{"compound": "MoO2I2(ads) on I-precovered Mo(110) with an I areal density of 5.3 × 10^14 cm⁻²", "system": "surface cell area 1.12 nm²", "method": "optB88-vdW//rev-vdW-DF2", "remark": "the same calculation in rev-vdW-DF2 missed its lab check on clean surfaces; the layer rearranges into a higher form than its reference, and a lower one may exist; it may split as it lands", "change in adsorption energy from the clean surface (positive if weaker) [eV]": 2.98}
{"compound": "SiH3SiH2(ads) on F-precovered Ru(0001) with an F areal density of 11.8 × 10^14 cm⁻²", "system": "surface cell area 1.02 nm²", "method": "r²SCAN+rVV10//rev-vdW-DF2", "remark": "the same calculation in rev-vdW-DF2 missed its lab check on clean surfaces; an adsorbed state may be short-lived; an adsorbate has partly split", "change in adsorption energy from the clean surface (positive if weaker) [eV]": 3.67}